{"formula": "Ir(111) surface with a 1/4 ML (2×2) oxygen overlayer in fcc hollow sites", "case": "C atom (bonded to 2 H, N and C; C-N 1.39 Å, C-C 1.51 Å) of intact adsorbed SiH3(NEt2), adsorption density 0.98 nm⁻²", "xc": "r2SCAN on r2SCAN+rVV10 geometries", "remark": "at best metastable, as a reacted form is lower", "ground-state QTAIM charge of C [e]": 0.45, "Bader charge on core-ionised C, counting the hole's positive charge [e]": -0.67, "adsorbate Bader electron gain in the core-hole state (overstates charge transfer)": 0.62}
{"formula": "aqueous [TeOF3(OH)]²⁻", "case": "square pyramidal, singlet", "xc": "ωB97M-V/SMD//B3LYP-D4 with no outer waters", "HOMO level [eV]": -9.259, "lowest unoccupied molecular orbital (LUMO) energy (state may be diffuse) [eV]": 0.890, "continuum solvation energy [kJ mol⁻¹]": -889.0, "dipole moment (origin at the center of mass) [D]": 5.52}
{"formula": "initially bare amorphous HfO₂, with O replaced by 2 F at 5.0 per nm²", "case": "recoil ejection of HfF5 from the surface, 13.05 eV outward recoil normal to the surface applied to all of HfF₅ including shared ligands, one trajectory, 1 Hf-F and 4 F-Hf bonds to the surface, Hf 1.87 Å below the highest atom, A = 1.19 nm², T = 0 K", "xc": "r2SCAN molecular dynamics", "remark": "a learned potential made the glass", "normal kinetic energy of HfF₅ at 158.9 fs [eV]": 4.87, "normal kinetic energy of HfF₅ at 187.05 fs [eV]": 4.62, "normal kinetic energy of HfF₅ at 214.05 fs [eV]": 4.45}
{"formula": "rutile GeO₂", "case": "interstitial Cr diffusion, path: the lowest for long-range travel along one line, charge +3", "xc": "DFT (r2SCAN)", "remark": "a rival form or path lies close; the supercell may bias an open shell's anisotropy; not checked against measurements", "lowest eigenvalue of the saddle-point elastic dipole tensor relative to the orientation-averaged ground state (positive for lattice expansion) [eV]": -10.7, "ΔP_2 (ΔP_1 ≤ ΔP_2 ≤ ΔP_3), principal values of the saddle-point elastic dipole minus the orientation-averaged ground-state dipole, positive = expansive [eV]": 6.6, "ΔP_max, largest principal elastic dipole of the transition state after subtracting the orientation-averaged ground-state dipole (positive for dilatation of the crystal) [eV]": 16.1}
{"formula": "Al(CH3CH(CH2)CH3)2Cp adsorbed on Al-terminated NiAl(100)", "xc": "RPBE//rev-vdW-DF2", "remark": "the same calculation in rev-vdW-DF2 missed its lab check; a bond is so stretched that an adsorbate may be little more than its pieces; an adsorbate's ring lies on the surface, and has nearly left its metal", "formation energy relative to gas-phase Al(CH₃CH(CH₂)CH₃)2Cp [eV]": -0.83, "formation energy relative to Al(s), CH₄(g) and H₂(g) [eV]": 12.03}
{"formula": "near-interface In_Si in an a-SiO₂/a-InGaZnO₄ stack", "case": "z = 0.3 Å into a-SiO₂ (z = 0 at interface 2), bonding neighbors: 4 O", "xc": "hybrid DFT (HSE06)", "remark": "one site in one model; shallow levels aren't counted", "stable charge state at the a-InGaZnO₄ VBM [e]": 1, "equilibrium charge state at E_F = E_C in a-InGaZnO₄ [e]": -1}
{"formula": "aqueous cleavage of the Ga-O bond of Ga(OH)2(H2O)-OSn(OH)3 (a cluster model of an oxide of In, Ga, Zn or Sn, such as IGZO or ITO) by oxalic acid", "case": "pathway with the entering group first bound to the metal, at 1 M etchant with 3 more explicit waters", "xc": "ωB97M-V/SMD//B3LYP-D4", "remark": "this method missed its lab check; includes the metal's uptake of water; the metal may hold too few waters; forms with a further bridge, which can be much lower, were left out", "ΔG of the product complex vs. separated reactants (25 °C) [kJ mol⁻¹]": -122.4}
{"formula": "α-quartz SiO₂(0001) surface with 9.7 geminal OH groups per nm²", "case": "etch step (*O)SiF3 + HF(g) + MeOH(g) → *OH + CH3OH(g) + SiF4(g) (HF breaking the last Si-O back bond, with MeOH as the proton's relay; once the site has reacted with 1 HF), 1.44 nm² supercell", "xc": "RPBE//r2SCAN+rVV10", "remark": "not checked against measurements", "pre-reaction coadsorption energy of the two molecules (negative values indicate binding) [eV]": -0.76, "ΔE (separated reactants → separated products) [eV]": -1.08, "ΔE (separated reactants → adsorbed products) [eV]": -0.42, "total desorption energy of the two gaseous products [eV]": -0.66}
{"formula": "single H atom adsorbed on Rh(211) with 2.2 preadsorbed hexafluoroacetylacetonate ligands per nm²", "case": "1.78 nm² cell, hfac: hexafluoroacetylacetonate", "xc": "r2SCAN+rVV10//rev-vdW-DF2", "remark": "the same calculation in rev-vdW-DF2 missed its lab check on clean surfaces; the layer rearranges into a lower form than its reference; the search may have missed a lower arrangement of the layer; the slab's lower magnetic state isn't used; the clean surface's cell may differ in width", "ΔE_ads relative to the clean surface (positive = weaker adsorption) [eV]": 0.13}
{"formula": "near-interface V_As in a pseudomorphic In₀.₅Al₀.₅As/In₀.₅Ga₀.₅As(001) heterostructure", "case": "5.1 angstroms inside the In₀.₅Al₀.₅As from interface 1, at a site with 2 Al and 2 In bonds", "xc": "TASK", "remark": "one site in one model; shallow levels aren't counted", "equilibrium charge state with E_F = E_VBM of In₀.₅Ga₀.₅As [e]": 1, "stable charge state for the Fermi level at the In₀.₅Ga₀.₅As conduction band minimum [e]": -1}
{"formula": "θ-Al₂O₃", "sg": "C2/m", "case": "defect pair of a H interstitial and a vacant Al site, charge 0, spin 1, on the Al site with 4 O at a mean 1.77 Å, about C1 symmetry, nucleus: Al with 4 O at 1.75 to 1.80 Å, 3.4 Å from the atom with the most spin", "xc": "DD-PBE0 on HSE06 geometries", "e²qQ/h of ²⁷Al [MHz]": -8.12, "atomic spin population (Voronoi partitioning) [electrons]": -0.004}
{"formula": "NH₂* + O* → NH* + OH* step on Al-terminated ZrAl₃(110) with the D0₂₃ structure", "xc": "optB88-vdW//rev-vdW-DF2", "remark": "the same calculation in rev-vdW-DF2 missed its lab check", "ΔE‡ from the separately adsorbed reactants [eV]": 1.38}
{"formula": "HfO₂ on InGaZn₄O₇ (both amorphous)", "case": "Ga atom (bonded to 6 O at 1.89 to 2.29 Å; 3.3 Å from the defect's centre; 0.2 Å into the amorphous InGaZn4O7 from the interface) at an O vacancy with added NH (charge +6; 1.6 Å into the amorphous InGaZn4O7 from the interface) in a stack", "xc": "PBEsol ΔSCF on HSE06 geometries", "remark": "atoms' shifts narrowly missed their lab check; one small model of the interface; includes a wider rearrangement of the stack; an unsure alignment; atoms move off their sites; the passivant doesn't stay bonded at the defect", "XPS binding-energy shift of Ga 2p from the same atom's defect-free value [eV]": 0.39, "Ga 2p ΔBE, initial-state part (with defect minus without, same atom) [eV]": 0.42, "contribution of final-state screening to the gallium 2p XPS shift compared with the same atom without the defect [eV]": -0.03}
{"formula": "a-Si₄O₅N₂", "case": "reaction Si-O + HBr → Si-Br + H-O of one molecule with one Si-O bond, lowest obtained in a survey of bonds of the same type", "xc": "r2SCAN on r2SCAN+rVV10 geometries", "remark": "the same calculation in r2SCAN+rVV10 missed its lab check on reaction energies; a learned potential made the glass", "energy of the product minus that of the free molecule plus the empty glass [eV]": -0.10}
{"formula": "4H-SiC", "sg": "P63mc", "case": "interstitial C next to interstitial C, 4H polytype, charge +1, Cs symmetry, atom: one of the defect's two C, with 2 C and 1 Si as neighbours", "xc": "DFT (r2SCAN)", "on-site force constant along the stiffest axis (all other atoms fixed) [eV/Å²]": 86.7, "on-site force constant along the intermediate principal axis (all other atoms fixed) [eV/Å²]": 35.7, "lowest eigenvalue of the single-atom Hessian (all other atoms frozen) [eV/Å²]": 7.51}
{"formula": "surface reaction NH₃* → NH₂* + H* on the (0001) face of ruthenium at an initial methylcyclopentadienyl (MeCp) coverage of 1.9 nm⁻²", "case": "1.59 nm² surface supercell", "xc": "optB88-vdW//rev-vdW-DF2", "remark": "the same calculation in rev-vdW-DF2 missed its lab check on clean surfaces' barriers", "activation energy (E_a) relative to the adsorbed reactant state [eV]": 1.09, "reverse E_a relative to isolated adsorbed products [eV]": 1.39}
{"formula": "amorphous indium gallium zinc oxide with an atomic ratio of In:Ga:Zn = 2:1:2", "case": "O atom (bonded to 1 In, 1 Ga and 2 Zn; 3.73 Å from the defect) at an O vacancy with one H 3.5 Å away (charge -1; as H on metal; the missing O was bonded to 1 In, 1 Ga and 1 Zn; the metals nearest to the vacant site are Zn at 1.7 Å, In at 1.9 Å, In at 2.4 Å, Zn at 3.3 Å and In at 3.4 Å)", "xc": "DFT (r2SCAN)", "remark": "such values missed their lab check; a learned potential made the glass; it may ionize in a larger cell; metals trap two of the electrons, and in HSE06 such forms are almost never as stable as charge +1", "¹⁷O C_Q [MHz]": 0.88, "EFG asymmetry parameter η": 0.82}
{"formula": "orthorhombic Hf0.5Zr0.5O2(100) on amorphous SiO2", "case": "O vacancy (charge +2; 3.0 Å into the amorphous SiO2 from the interface; nearest its centre are O at 2.4 Å, O at 2.6 Å and Si at 2.6 Å) in a stack", "xc": "PBEsol on HSE06 geometries", "remark": "atoms' shifts narrowly missed their lab check; one small model of the interface; the alloy is an ordered stand-in", "defect-induced initial-state ΔE_B(O 1s) for one atom at a distance of 2.9 Å from the defect center [eV]": 1.39, "defect-induced initial-state ΔE_B(O 1s) for one atom at a distance of 3.1 Å from the defect center [eV]": 0.54, "defect-induced initial-state ΔE_B(Si 2p) for one atom at a distance of 3.2 Å from the defect center [eV]": 0.75, "defect-induced initial-state ΔE_B(O 1s) for one atom at a distance of 3.2 Å from the defect center [eV]": 1.43, "defect-induced initial-state ΔE_B(O 1s) for one atom at a distance of 3.3 Å from the defect center [eV]": 0.34, "defect-induced O 1s XPS binding energy shift in the initial-state approximation, averaged over the 2 atoms forming the lower-valued of 2 sets located 3.4 Å from the center of the defect [eV]": 0.42}
{"formula": "bixbyite In2O3", "sg": "Ia-3", "case": "F on O's site next to a vacancy of In, on the In site with 6 O neighbours at a mean 2.19 Å, net spin 1 μB at charge +1 and 0 μB at charge 0", "xc": "DD-r2SCAN", "remark": "one charge is never the lowest (negative U); the host also self-traps holes; such barriers missed their lab check, and real ones can be far lower", "Marcus barrier height for hole trapping at the defect with charge 0 [eV]": 0.11}
{"formula": "anatase TiO₂:Sb,Li (3 Sb and 1 Li at Ti sites, 16-formula-unit cell)", "case": "space group C2, fully optimized lattice, most stable atomic arrangement found", "xc": "r2SCAN+rVV10", "remark": "not checked against measurements", "shortest cell length [Å]": 3.808, "length of the second-longest cell vector [Å]": 3.808, "longest cell parameter [Å]": 9.637, "V_cell/Z [Å^3]": 34.94, "maximum atomic displacement from ideal positions [Å]": 0.20}
{"formula": "amorphous indium-gallium oxide (1:1 In:Ga)", "case": "In atom (neighbours O at 2.07, 2.07, 2.13, 2.17 and 2.18 Å; nearest metal Ga at 3.14 Å; 2.66 Å from the defect) at interstitial H (charge +1; as a hydroxyl; nearest metals In at 2.7 Å, In at 2.7 Å, In at 2.8 Å, Ga at 3.0 Å and Ga at 3.4 Å)", "xc": "LAK ΔSCF on r2SCAN geometries", "remark": "not checked against measurements; a learned potential made the glass; without the cell's charged background, about 0.2 eV higher per unit of positive charge", "In 3d core-level binding energy shift relative to the In average in the defect-free film [eV]": 0.37}
{"formula": "Ge", "case": "N-vacancy complex, experimental lattice parameters, q = -2, S = 1/2, approximately Cs symmetry", "xc": "DD-PBE0 on HSE06 geometries", "remark": "probably depends on the cell's size; sensitive to the k-mesh", "total spin population on the Ge atoms [electrons]": 0.99, "total spin population on the N atoms [electrons]": 0.01}
{"formula": "interstitial hydrogen in amorphous indium tin oxide (In:Sn = 1:1)", "xc": "DD-PBE0", "remark": "a learned potential made the glass; not checked against measurements; some of its traps are shallow in r2SCAN, and may ionise in a larger cell", "transition energy E(+1/-1), standard deviation over sites [eV]": 0.24, "standard deviation of the (+1/-1) charge transition level over sites, after any downhill hop in each charge state [eV]": 0.24}
{"formula": "H diffusing along a symmetric Σ5 (310)[001] tilt boundary in BCC molybdenum", "xc": "DFT-PBEsol", "remark": "the same calculation in r2SCAN missed its lab check", "interstitial H migration energy along [001] [eV]": 0.46, "interstitial H migration energy along [1-30] [eV]": 0.46}
{"formula": "O vacancy near the interface of SiO2 on Si3N4 (model 2)", "case": "z = 2.2 Å into a-SiO₂ (z = 0 at interface 1), bonding neighbors: 2 Si", "xc": "hybrid DFT (HSE06)", "remark": "one site in one model", "total spin moment in charge state -1 [μ_B]": 1, "d_min(Si–Si) across the vacancy, q = -1 [Å]": 2.62, "largest Hirshfeld atomic magnetic moment, on Si, in charge state -1 [μ_B]": 0.44}
{"formula": "amorphous indium-gallium oxide (1:2 In:Ga)", "case": "O atom (bonded to 2 In and 1 Ga; 3.75 Å from the defect) at interstitial H (charge -1; as H on metal; nearest metals In at 1.8 Å, In at 1.9 Å, Ga at 2.6 Å, Ga at 3.0 Å and Ga at 3.1 Å)", "xc": "DFT (r2SCAN)", "remark": "such values missed their lab check; a learned potential made the glass; usually not the lowest form at this charge; includes a lasting rearrangement of the glass", "¹⁷O C_Q [MHz]": 5.24, "EFG asymmetry parameter η": 0.38}
{"formula": "saturated AlN(10-10) with one Al–OH bond per topmost Al and one N–H bond per topmost N", "case": "band of the rock of CH3 bonded to Si (mixed with the antisymmetric Si-C stretch of CH3 bonded to Si; the lower in wavenumber of 2 such; 2 modes per cell) at the reacting site after the step O-H* + SiMe3(NMe2) → O-SiMe3* + HNMe2, 0.9 nm² supercell", "xc": "rev-vdW-DF2", "remark": "not checked against measurements; the product may have lower forms", "IR intensity per cell with the field normal to the surface [km/mol]": 1.1}
{"formula": "diamond (C)", "case": "Cu substitutional, charge state 0, 3 unpaired spins", "xc": "r2SCAN + T-matrix", "remark": "not checked against measurements; leaves out scattering by the defect's spin or reorientation", "lowest frequency of resonant phonon scattering, identified from phase shifts, sharp or broad [THz]": 7.2}
{"formula": "2×1-reconstructed (100) face of silicon with one hydrogen atom chemisorbed on every dimer atom", "case": "band of the Si-H stretch of SiH bonded to three Si (3 modes per cell) at the reacting site after the step Si-H* + Hf(OMe)4 → Si-Hf(OMe)3* + MeOH, 1.2 nm² supercell", "xc": "DFT-PBEsol", "remark": "not checked against measurements; the product may have lower forms", "IR intensity per cell with the field normal to the surface [km/mol]": 42}
{"formula": "gas-phase addition reaction of MoO₂Cl₂ with HCOOH giving MoO(HCOO)(OH)Cl₂", "xc": "PW6B95-D3(BJ)//ωB97X-D3(BJ)", "remark": "not checked against measurements", "298 K reaction enthalpy [kJ mol⁻¹]": 1.4}
{"formula": "pristine platinum (111) substrate", "case": "surface Pt atom (bonded to 9 Pt, and to O of the adsorbate; 0.1 Å above the adsorbate-free surface's top heavy atom) beside intact adsorbed acetic acid, adsorption density 0.94 nm⁻²", "xc": "RPBE ΔSCF on r2SCAN+rVV10 geometries", "E_B(Pt 4f7/2) (E_F = 0, calibrated to one experimental line) [eV]": 71.06, "Pt 4f7/2 binding energy shift relative to the substrate peak [eV]": 0.00}
{"formula": "amorphous gallium-zinc oxide (2:1 Ga:Zn)", "case": "Zn atom (bonded to 4 O; 2.98 Å from the defect) at interstitial H (charge -1; as a hydroxyl; nearest metals Ga at 2.4 Å, Ga at 2.6 Å, Ga at 2.9 Å, Zn at 3.0 Å and Ga at 3.1 Å)", "xc": "DFT (r2SCAN)", "remark": "such values missed their lab check; a learned potential made the glass; metals trap two of the electrons", "⁶⁷Zn quadrupole coupling C_Q (eQV_zz/h) [MHz]": 20.3, "EFG asymmetry parameter η": 0.81}